Simulation summary

β-phase Si₃N₄ (0001) surface functionalized with OH at 6.0 groups/nm² and NH at 6.0 groups/nm², etch step (*N)2(*NH)Si(OH) + HF(g) + NH3(g) → (*N)(*NH)SiF(OH) + *NH + NH3(g) (HF breaking the Si-N back bond (to *N), with NH3 as the proton's relay), cell area 1.50 nm²; HSE06-D3(BJ)//r²SCAN+rVV10 with a ωB97M-V cluster correction (remark: not checked against measurements; a proton is already shared or passed in the adsorbed state; the surface is metastable, as it has a lower form); co-adsorption energy of both molecules before reaction (negative if bound): -1.34 eV
(101) α-cristobalite SiO₂ bearing 4.9 CH₃ groups bonded to Si per nm², etch step (*O)3Si(CH3) + HF(g) + H2O(g) → (*O)2SiF(CH3) + *OH + H2O(g) (HF breaking the Si-O back bond, with H2O as the proton's relay), cell area 1.63 nm²; rev-vdW-DF2//r²SCAN+rVV10 (remark: not checked against measurements); co-adsorption energy of both molecules before reaction (negative if bound): -0.87 eV; reaction energy (from the separated reactants to the separated products): 0.62 eV; reaction energy (from the separated reactants to the separated products, at the best site found): -0.42 eV; reaction energy (from the separated reactants to the adsorbed products, before desorption): 0.48 eV
hydrogen-terminated silicon (110) with one Si-H bond per top-layer atom, etch step (*Si)Si(OH)3 + H2O(g) + NH3(g) → *SiH + NH3(g) + Si(OH)4(g) (H2O breaking the last Si-Si back bond, with NH3 as the proton's relay; once the site has reacted with 2 H2O), cell area 1.25 nm²; HSE06-D3(BJ)//r²SCAN+rVV10 with a ωB97M-V cluster correction (remark: not checked against measurements); co-adsorption energy of both molecules before reaction (negative if bound): -0.96 eV
amorphous Si₂N₂O surface with 1.7 NH₂/nm², 3.4 OH/nm² and 3.4 NH/nm², etch step (*NH)(*O)Si(OH)2 + H2O(g) + H2O(g) → (*O)Si(OH)3 + *NH2 + H2O(g) (H2O breaking the Si-N back bond, with a second H2O as the proton's relay; once the site has reacted with 1 H2O), initial d(Si-O) = 1.62, 1.63, 1.66 Å and d(Si-N) = 1.71 Å at the reacting Si, 1.71 Å bond broken, cell area 1.18 nm²; r²SCAN+rVV10 (remark: not checked against measurements; one patch of a glass that a learned potential made; one site of one small amorphous model; the surface is metastable, as it has a lower form); co-adsorption energy of both molecules before reaction (negative if bound): -1.59 eV